formula & symmetry & case & method & result \\
\hline
monoclinic Hg$_3$Zn$_4$Te$_7$ & No. 8 & - & M05-2X & calculated minimum direct energy gap 3.491 eV \\
monoclinic Al$_7$N$_2$P$_2$As$_3$ & No. 8 & constrained to the Ga$_7$N$_2$P$_2$As$_3$ lattice & HSE06 hybrid DFT & calculated minimum direct energy gap 1.624 eV; harmonic average of the effective mass of holes over crystal directions 0.405 m_e \\
triclinic H$_3$Se$_2$ & No. 1 & under 1 GPa pressure & TASK & calculated minimum direct energy gap 3.693 eV \\
tetragonal Ba$_2$AgSbO$_6$ & No. 87 & - & DFT (PBEsol) & calculated minimum direct energy gap 0.980 eV \\
monoclinic ScSe$_2$ & No. 12 & - & MVS & calculated minimum direct energy gap 1.262 eV \\
monoclinic mercury(II) cyanamide & No. 14 & -1% biaxial strain parallel to (001) & HSE06 hybrid DFT & calculated minimum direct energy gap 3.279 eV; 50th-percentile optical transition energy 7.726 eV \\
tetragonal Zn$_4$O$_3$S & No. 121 & under uniaxial strain of +1.6% in the [110] direction, other dimensions fixed & B3LYP & calculated minimum direct energy gap 2.598 eV \\
rhombohedral C$_4$F$_6$ & No. 166 & +3% biaxial strain parallel to (0001) & r²SCAN+D3(BJ) & calculated minimum direct energy gap 6.591 eV \\
monoclinic CuZrPO$_5$ & No. 15 & - & PBEsol+U & calculated minimum direct energy gap 2.519 eV \\
tetragonal Al$_4$BP$_5$ & No. 119 & - & HSE06 hybrid DFT & calculated minimum direct energy gap 1.783 eV; harmonic average of the effective mass of holes over crystal directions 0.365 m_e \\
triclinic C$_{20}$H$_{28}$O$_4$ & No. 2 & - & DFT-LDA & calculated minimum direct energy gap 2.444 eV \\
Ga4AlBAs6 & P3m1 & -2% biaxial strain in the (11-20) plane & HSE06 hybrid DFT & calculated minimum direct energy gap 0.647 eV; E$_{strain}$ 9.904 meV/atom; average in-plane stress (tensile positive) -3.797 GPa \\